DFT results

Within r²SCAN+rVV10, the reaction Ga* + CH3CN(g) → Ga(CH3CN)* at a top Ga atom (originally bonded to 5 F) on GaF₃(011̄2) slab at its fivefold-coordinated site (2.01 nm² surface cell) (remark: not checked against measurements) is found to have a reaction energy for uptake of the ligand of -1.90 eV. The reaction Sn* + THF(g) → Sn(THF)* at a top Sn atom (originally bonded to 5 O and 1 F) on surface-fluorinated rutile-type SnO₂(110) with an areal F density of 9.3 nm⁻² (1.29 nm² surface cell) was studied in HSE06-D3(BJ)//r²SCAN+rVV10 (remark: not checked against measurements; a state may be metastable; sensitive to the slab's thickness), where its reaction energy for uptake of the ligand equals 0.94 eV. Within ωB97M-V//r²SCAN+rVV10, the reaction Sc(CH3COO)* + F* + CH3COOH(g) → Sc(CH3COO)2* + HF(g) at a top Sc atom (originally bonded to 5 F) on ScF3(100) at its fivefold site (1.62 nm² cell) (remark: not checked against measurements; a state may be metastable; includes a rearrangement of the surface) is found to have a reaction energy for uptake of the ligand of -0.27 eV. Within HSE06-D3(BJ)//r²SCAN+rVV10, the reaction Al(OH)* + F* + H2O(g) → Al(OH)2* + HF(g) at a top Al atom (originally bonded to 5 F) on 5-fold site of α-AlF₃(011̄2) (1.92 nm² surface cell) (remark: not checked against measurements) is found to have a reaction energy for uptake of the ligand of 0.18 eV. The reaction Ni* + Htfac(g) → Ni(tfac)* + 0.5 H2(g) (tfac = trifluoroacetylacetonate) at the added Ni atom (originally bonded to 3 Ni) on Ni(111) slab with an adatom (1.30 nm² surface cell) was studied in RPBE//r²SCAN+rVV10 (remark: not checked against measurements), where its reaction energy for uptake of the ligand equals 0.43 eV. The reaction Pb* + pyridine(g) → Pb(py)* (py = pyridine) at a top Pb atom (originally bonded to 7 F) on (111) crystal plane of beta-phase PbF₂, as a surface (1.35 nm² surface cell) was studied in rev-vdW-DF2//r²SCAN+rVV10 (remark: not checked against measurements), where its reaction energy for uptake of the ligand equals -0.54 eV. The reaction Zr(C2H5)3* + F* + C2H6(g) → Zr(C2H5)4* + HF(g) at a top Zr atom (originally bonded to 6 F) on (1̄11) crystal plane of beta-phase ZrF₄, as a surface (1.80 nm² surface cell) was studied in HSE06-D3(BJ)//r²SCAN+rVV10 (remark: not checked against measurements), where its reaction energy for uptake of the ligand equals 2.66 eV. The reaction Y(OCH3)2* + F* + CH3OH(g) → Y(OCH3)3* + HF(g) at a top Y atom (originally bonded to 3 O and 3 F) on fluorinated bixbyite Y2O3(111), with 3.1 F per nm² (1.94 nm² cell) was studied in rev-vdW-DF2//r²SCAN+rVV10 (remark: not checked against measurements), where its reaction energy for uptake of the ligand equals 0.53 eV. Within ωB97M-V//r²SCAN+rVV10, the reaction Cu* + Cl* + Hhfac(g) → Cu(hfac)* + HCl(g) at a top Cu atom (originally bonded to 3 Cl) on CuCl (110) (1.60 nm² surface cell) (remark: not checked against measurements; the whole slab distorted, so it may not be the real surface) is found to have a reaction energy for uptake of the ligand of 0.78 eV. The reaction Hf* + F* + CF3COOH(g) → Hf(CF3COO)* + HF(g) at a top Hf atom (originally bonded to 6 F; already out on the surface, 6.3 Å from its lattice site) on fluorinated monoclinic HfO2(-111), with 18.3 F per nm² (in a rebuilt form of the surface, 1.31 nm² cell) was studied in RPBE//r²SCAN+rVV10 (remark: not checked against measurements; the surface has many rebuilt forms, and lower ones may exist; the surface is metastable, as it has a lower form), where its reaction energy for uptake of the ligand equals 0.87 eV. Within HSE06-D3(BJ)//r²SCAN+rVV10, the reaction HfH2* + F* + SiH4(g) → HfH3* + SiH3F(g) at a top Hf atom (originally bonded to 6 F) on amorphous HfOF2 (1.39 nm² cell) (remark: not checked against measurements; one site of one small amorphous model) is found to have a reaction energy for uptake of the ligand of 0.26 eV. The reaction La(OH)* + F* + H2O(g) → La(OH)2* + HF(g) at a top La atom (originally bonded to 9 F) on LaF₃ (0001) (1.33 nm² surface cell) was studied in RPBE//r²SCAN+rVV10 (remark: not checked against measurements), where its reaction energy for uptake of the ligand equals 0.67 eV. Within rev-vdW-DF2//r²SCAN+rVV10, the reaction Ni(acnac)* + Cl* + Hacnac(g) → Ni(acnac)2* + HCl(g) (acnac = 4-iminopent-2-en-2-olate) at a top Ni atom (originally bonded to 5 Cl) on NiCl₂ (101̄4) (1.44 nm² surface cell) (remark: not checked against measurements) is found to have a reaction energy for uptake of the ligand of 0.18 eV. The reaction ZrI2* + F* + HI(g) → ZrI3* + HF(g) at a top Zr atom (originally bonded to 6 F) on amorphous ZrF4 (1.39 nm² cell) was studied in RPBE//r²SCAN+rVV10 (remark: not checked against measurements; one site of one small amorphous model), where its reaction energy for uptake of the ligand equals 2.16 eV. Within HSE06-D3(BJ)//r²SCAN+rVV10, the reaction Hf* + F* + Al(CH3)3(g) → Hf(CH3)* + AlF(CH3)2(g) at a top Hf atom (originally bonded to 6 F) on HfF₄ (1̄11) (1.78 nm² surface cell) (remark: not checked against measurements) is found to have a reaction energy for uptake of the ligand of 0.23 eV. Within ωB97M-V//r²SCAN+rVV10, the reaction Sr* + F* + NH3(g) → Sr(NH2)* + HF(g) at a top Sr atom (originally bonded to 7 F) on SrF₂ (111) (1.29 nm² surface cell) (remark: not checked against measurements) is found to have a reaction energy for uptake of the ligand of 1.99 eV.